vdW-DF-cx run on ScBiO₃ (space group #194) finished: calculated band gap E_g = 1.78 eV
WC run on Hf₃NbO₈ (space group #115) finished: calculated band gap E_g = 0.00 eV
WC run on ordered In₀.₅Al₀.₅Sb (space group #31) finished: calculated band gap E_g = 0.42 eV
DFT (LDA) run on Ge₂Al₂Te₅ (space group #164), -1.2% (0001) biaxial strain finished: calculated band gap E_g = 0.00 eV
RPBE run on CdZnSeTe (space group #156), under uniaxial strain of -4.5% in the [11̄00] direction, other dimensions fixed finished: calculated band gap E_g = 0.74 eV
DFT-PBEsol run on Ge3N4 (space group P31c), -0.8% biaxial strain in the (0001) plane finished: calculated band gap E_g = 2.20 eV
DFT (LDA) run on Sr3Ti2RuO9 (space group P4/mmm) finished: calculated band gap E_g = 0.00 eV
DFT-PBEsol run on SnGePb6 (space group P-42m), +1.5% biaxial strain in the (001) plane finished: calculated band gap E_g = 0.00 eV